Computed values

1. FO8PaS2 (space group P-3m1): r2SCAN average volume of protactinium atoms by Bader partitioning 15.1 Å³, average volume of sulfur atoms by Bader partitioning 3.3 Å³, average volume of oxygen atoms by Bader partitioning 13.9 Å³, average volume of fluorine atoms by Bader partitioning 12.6 Å³
2. Ti3Nb3Sn2 (space group Pmm2): r2SCAN bulk resistivity times mean free path along the axis where the product is largest 15.5 ×10⁻¹⁶ Ω m², spin polarization P of the electric current 7 %
3. Hf2S2Se (space group Immm): r2SCAN 5d-projected local density of states at the Fermi level per eV per hafnium atom 0.74, 4p-projected local density of states at the Fermi level per eV per selenium atom 0.18, 3p-projected local density of states at the Fermi level per eV per sulfur atom 0.099
4. S5Tl5U (space group C2/m): r2SCAN+rVV10 shifted to the HSE06 gap refractive index extrapolated to infinite wavelength 2.83, high-frequency dielectric constant ε_∞ 8.01, n(589 nm) 3.24, optical birefringence (λ → ∞) 0.150, 589 nm birefringence 0.215, energy at which direct absorption first reaches 1 per micrometre 2.29 eV
5. AlIn2Y2 (space group C2/m): r2SCAN color coordinate L* 76, CIELAB a* (+ red, − green) 0.00, CIE b* 1, CIELAB chroma C* 1
6. Cd2MgSc (space group Fm-3m): r2SCAN density of states at the Fermi level 0.35 per eV per atom
7. MgPd6Sb2 (space group P-62m), Mössbauer hyperfine parameters of 121Sb: r2SCAN Sb IS vs. InSb 0.93 mm/s, Sb Mössbauer quadrupole coupling constant e²qQ -7.74 mm/s, EFG V_zz (Sb) 17.7 ×10²¹ V/m², EFG asymmetry parameter η at the Sb site 0.00
8. C7H13N5 (space group P-1): r2SCAN+rVV10 energy above the hull (EAH) 194 meV/atom, cohesive energy of the solid 4.39 eV atom⁻¹, theoretical density 1.42 g/cm³
9. Rb3CmP2S8 (space group P21): r2SCAN+rVV10 ⟨q_Bader⟩(Rb) 0.84 e, average QTAIM charge on Cm 1.89 e, ⟨q_Bader⟩(P) 1.63 e, ⟨q_Bader⟩(S) -0.96 e
10. YMg2Ga6 (space group P6/mmm): r2SCAN Y 4d electron count per atom (filled states) 2.4, normalized first moment of the occupied Y 4d projected density of states about E_F -2.49 eV, Ga 4s electron count per atom (filled states) 1.1, normalized first moment of the occupied Ga 4s projected density of states about E_F -6.85 eV, Ga 4p electron count per atom (filled states) 2.4, normalized first moment of the occupied Ga 4p projected density of states about E_F -3.57 eV
11. Cr8Nb3Ti (space group P3m1): r2SCAN average volume of titanium atoms by Bader partitioning 10.2 Å³, average volume of niobium atoms by Bader partitioning 15.0 Å³, average volume of chromium atoms by Bader partitioning 13.6 Å³
12. Cl8Fe2Pb (space group C2/m): r2SCAN+U+rVV10 shifted to the HSE06 gap n_b(589 nm) 1.90, index of refraction at 589 nm for light polarized 38° from the c-axis 2.04, refractive index at 589 nm in a direction 24° from the a axis 2.12
13. Ba3Pd9Sn2 (space group Immm), Mössbauer hyperfine parameters of 119Sn: r2SCAN chemical isomer shift of tin relative to SnO2 or CaSnO3 1.73 mm/s, tin quadrupole splitting Δ -1.12 mm/s, EFG V_zz (Sn) 12.6 ×10²¹ V/m², EFG asymmetry parameter η at the Sn site 0.68
14. Sc4Co3In (space group P4/mmm): r2SCAN 3d-projected local density of states at the Fermi level per eV per scandium atom 0.31, 3d-projected local density of states at the Fermi level per eV per cobalt atom 0.10, 5s-projected local density of states at the Fermi level per eV per indium atom 0.016, 5p-projected local density of states at the Fermi level per eV per indium atom 0.23
15. Ir2Sb2VY (space group Pmn21): r2SCAN EFG V_zz (Y) -2.33 ×10²¹ V/m², EFG asymmetry parameter η at the Y site 0.18, EFG V_zz (V) -1.23 ×10²¹ V/m², EFG asymmetry parameter η at the V site 0.15, absolute value of eQV_zz/h at the vanadium nucleus 1.55 MHz, highest ν_NQR(V) 0.331 MHz
16. CsNaTcBr6 (space group P-31c): r2SCAN+rVV10 V/N 38 A^3/atom
17. K7CaGd2B15O30 (space group R32): r2SCAN hole effective mass m_h* in the (001) plane 3.8 mₑ, m*_h,∥c 4.5 mₑ
18. Fe2K2O5Rb4 (space group C2/m): r2SCAN+U EFG V_zz (K) -2.14 ×10²¹ V/m², EFG asymmetry parameter η at the K site 0.55, absolute value of eQV_zz/h at the potassium nucleus 3.13 MHz, highest ν_NQR(K) 1.64 MHz, EFG V_zz (Fe) 6.92 ×10²¹ V/m², EFG asymmetry parameter η at the Fe site 0.62
19. CoO4Rb4 (space group P42/nmc): r2SCAN+U ⟨q_Bader⟩(Rb) 0.83 e, ⟨q_Bader⟩(Co) 1.65 e, ⟨q_Bader⟩(O) -1.24 e
20. Cs2Sr3I8 (space group C2/m): r2SCAN+rVV10 m_e* (DOS) 0.41 mₑ, effective density of states in the conduction band at 300 K 6.7e+18 per cm³, gap to the next-higher conduction band 0.26 eV, effective hole mass 8.9 mₑ, DOS effective mass m*_DOS (holes) 8.5 mₑ, effective density of states at the valence band edge at 300 K 6.2e+20 per cm³
21. Cu2O5Se (space group C2/c): HSE06 calculated minimum direct energy gap 3.24 eV
22. Ti4FePt5 (space group P4/mmm): r2SCAN reflectance at a wavelength of 450 nm 47 %, reflectance at a wavelength of 550 nm 48 %, reflectance at a wavelength of 633 nm 50 %, reflectance at a wavelength of 650 nm 51 %
23. Li8NpTe6 (space group R-3): r2SCAN+rVV10 EFG V_zz (Te) -2.71 ×10²¹ V/m², EFG asymmetry parameter η at the Te site 0.89
24. CaLaPt10Sb2 (space group R-3): r2SCAN EFG V_zz (Ca) 0.24 ×10²¹ V/m², EFG asymmetry parameter η at the Ca site 0.00, absolute value of eQV_zz/h at the calcium nucleus 0.241 MHz, highest ν_NQR(Ca) 0.052 MHz, EFG V_zz (La) 8.98 ×10²¹ V/m², EFG asymmetry parameter η at the La site 0.00
25. MgIn14Bi (space group Amm2): r2SCAN average volume of magnesium atoms by Bader partitioning 9.3 Å³, average volume of indium atoms by Bader partitioning 27.1 Å³, average volume of bismuth atoms by Bader partitioning 35.5 Å³
26. WTe2Cl6 (space group P21/c): r2SCAN+U+rVV10 nearest-neighbour W–Cl distance 2.28 Å, Te–Te nearest-neighbor distance 2.70 Å
27. W2Fe (space group I4/mcm): r2SCAN EFG V_zz (W) -6.88 ×10²¹ V/m², EFG asymmetry parameter η at the W site 0.08, EFG V_zz (Fe) 0.65 ×10²¹ V/m², EFG asymmetry parameter η at the Fe site 0.00
28. Ge4Pd3SnSr2 (space group P-4m2): r2SCAN average volume of strontium atoms by Bader partitioning 18.5 Å³, average volume of palladium atoms by Bader partitioning 22.1 Å³, average volume of tin atoms by Bader partitioning 23.4 Å³, average volume of germanium atoms by Bader partitioning 20.4 Å³
29. MgRb2Se4Sn (space group I-42m), Mössbauer hyperfine parameters of 119Sn: r2SCAN+rVV10 chemical isomer shift of tin relative to SnO2 or CaSnO3 1.51 mm/s, tin quadrupole splitting Δ 0.31 mm/s, EFG V_zz (Sn) -3.68 ×10²¹ V/m², EFG asymmetry parameter η at the Sn site 0.00
30. CaPd4Sr2Zn3 (space group P-4m2): r2SCAN average volume of strontium atoms by Bader partitioning 19.5 Å³, average volume of calcium atoms by Bader partitioning 13.8 Å³, average volume of palladium atoms by Bader partitioning 26.2 Å³, average volume of zinc atoms by Bader partitioning 18.3 Å³
31. Ca2Ir2O7 (space group Fd-3m): r2SCAN 3d-projected local density of states at the Fermi level per eV per calcium atom 0.033, 5d-projected local density of states at the Fermi level per eV per iridium atom 1.19, 2p-projected local density of states at the Fermi level per eV per oxygen atom 0.33
32. CdBiSb (space group C2/m): r2SCAN+rVV10 reflectance at a wavelength of 450 nm 77 %, reflectance at a wavelength of 550 nm 80 %, reflectance at a wavelength of 633 nm 82 %, reflectance at a wavelength of 650 nm 83 %